DFT results

amorphous InGaZnO4 of low density (4.75 g/cm³), Zn atom (bonded to 4 O at 1.91 to 2.01 Å), defect-free, quenched sample 7; LAK on r2SCAN geometries (remark: such values missed their lab check; a learned potential made the glass); ⁶⁷Zn quadrupolar coupling constant C_Q: 16.0 MHz